At the BLYP level, MoPt2-type WPt2 (under uniaxial strain of -2.25% in the [100] direction) shows an average volume per atom of 16.1 Å3/atom. According to OFR2, Cu4 In1 Lu1 (space group F-43m, #216) (+1.2% (001) biaxial strain) has an electronic density of states near the Fermi level (within about 0.2 eV) of 0.110 states/eV per atom, a total energy per atom referenced to zero strain of 2.388 meV/atom and a direction-averaged in-plane stress σip (positive for tension) of 2.325 GPa. According to DFT (r2SCAN), gallium niobate (GaNbO4) (space group C2/m, #12) has a mean interatomic distance between niobium and its 6 nearest neighbouring atoms of 2.019 angstrom. According to hybrid DFT (HSE06), Cs1 Ir1 S2 (space group P6_3/mmc, #194) has an average volume per atom of 22.1 Å3/atom. At the DFT (PBEsol) level, As1 Bi1 O1 Sr4 (space group I4mm, #107) (at the lattice parameters of Sr4PBiO) (remark: doubtful) shows a mean electronic dielectric constant ε∞ of 8.921 and an orientationally averaged refractive index in the long-wavelength limit of 2.987. At the SevenNet-0 (machine-learned potential) level, Br2 H4 O2 V1 (space group C2/m, #12) (remark: not the ground state; doubtful: it relaxed to a cell whose proportions differ from the given one's by over 8%) shows an average volume per atom of 15.9 Å3/atom. At the MACE-MPA-0 (machine-learned potential) level, ordered Ca2Mg0.5Zn0.5O3 (space group C2/m, #12) shows an E_f of -2.73 eV/atom. At the hybrid DFT (HSE06) level, K1 O2 Rh1 (space group P-3m1, #164) shows a minimum optical phonon frequency ω_min at the Γ point (imaginary modes negative) of 98.51 cm^-1. According to mBEEF, β-silver aluminum oxide (under uniaxial strain of +3% in the [001] direction) has a total energy per atom referenced to zero strain of 4.698 meV/atom and a uniaxial stress (tension positive) of 3.842 GPa. At the DD-RSH-CAM+SOC level, ordered Cs0.2Na0.8Cl (space group Immm, #71) shows a computed minimum direct energy gap of 8.320 eV. According to PET-OMAD-S+D3(BJ) (machine-learned potential), BaMgGeSe4 (space group P4/nbm) has an E_f of -1.07 eV/atom. According to vdW-DF3-opt1, rock-salt GaN (space group Fm-3m) has a ΔE relative to the WZ phase of 450.7 meV/atom.